First-principles data

Rh<sub>5</sub>MnV<sub>4</sub> (space group P4/mmm, No. 123) by r²SCAN -> shortest V–Rh distance 2.57 Å, shortest Mn–Rh distance 2.71 Å
Bi<sub>6</sub>Ga<sub>2</sub>Sr<sub>5</sub> (space group Pbam, No. 55) by r2SCAN+rVV10 -> shortest Ga–Bi distance 2.80 Å, shortest Sr–Bi distance 3.33 Å
SnTi<sub>2</sub>La (space group Cmcm, No. 63) by r²SCAN -> minimum Ti–Ti interatomic distance 2.80 Å, shortest Ti–Sn distance 2.93 Å, shortest La–Sn distance 3.25 Å
FeIr5 (space group P-62m) by r²SCAN -> shortest Fe–Ir distance 2.69 Å, minimum Ir–Ir interatomic distance 2.69 Å
Ti<sub>3</sub>Si (space group P6<sub>3</sub>/mmc, No. 194) by r²SCAN -> minimum Ti–Ti interatomic distance 2.73 Å, shortest Ti–Si distance 2.75 Å
La<sub>6</sub>AsP<sub>2</sub>Se<sub>3</sub> (space group C2/m, No. 12) by r2SCAN+rVV10 -> shortest La–P distance 2.97 Å, shortest La–As distance 3.01 Å, shortest La–Se distance 3.07 Å
Fe<sub>2</sub>YSr<sub>3</sub>O<sub>9</sub> (space group P-3m1, No. 164) by r2SCAN+U -> shortest Fe–O distance 1.84 Å, shortest Y–O distance 2.16 Å, shortest Sr–O distance 2.67 Å
La3Ag4Sn2Ge2 (space group Immm) by r²SCAN -> minimum Ge–Ge interatomic distance 2.57 Å, shortest Ag–Ge distance 2.65 Å, shortest Ag–Sn distance 2.86 Å, shortest La–Ag distance 3.26 Å, shortest La–Ge distance 3.30 Å
Ba3PtO5 (space group P4/mbm) by r²SCAN -> shortest Pt–O distance 1.93 Å, shortest Ba–O distance 2.62 Å
CaMnCl4 (space group P2/m) by r2SCAN+U+rVV10 -> shortest Mn–Cl distance 2.55 Å, shortest Ca–Cl distance 2.71 Å
KRu<sub>2</sub>P<sub>4</sub>O<sub>14</sub> (space group P-1, No. 2) by r²SCAN -> shortest P–O distance 1.50 Å, shortest Ru–O distance 1.97 Å, shortest K–O distance 2.53 Å
CrSbO<sub>2</sub>F<sub>6</sub> (space group P-1, No. 2) by r2SCAN+U+rVV10 -> shortest Cr–O distance 1.68 Å, shortest Cr–F distance 1.70 Å, shortest Sb–F distance 1.86 Å
InPd<sub>5</sub>LaP<sub>2</sub> (space group P4/mmm, No. 123) by r²SCAN -> minimum P–P interatomic distance 2.33 Å, shortest Pd–P distance 2.43 Å, shortest Pd–In distance 2.85 Å, minimum Pd–Pd interatomic distance 2.85 Å, shortest La–Pd distance 3.18 Å
C<sub>22</sub>H<sub>22</sub>I<sub>8</sub>N<sub>4</sub>S<sub>4</sub> (space group P-1, No. 2) by r2SCAN+rVV10 -> shortest C–H distance 1.08 Å, shortest H–N distance 1.10 Å, shortest C–N distance 1.33 Å, shortest C–S distance 1.75 Å, minimum I–I interatomic distance 2.80 Å
Ru<sub>2</sub>La<sub>4</sub>Ca (space group P2<sub>1</sub>/m, No. 11) by r²SCAN -> shortest La–Ru distance 2.46 Å, shortest Ca–Ru distance 3.10 Å
Sn<sub>4</sub>AuCo<sub>2</sub> (space group R-3m, No. 166) by r²SCAN -> shortest Co–Sn distance 2.59 Å, shortest Co–Au distance 2.67 Å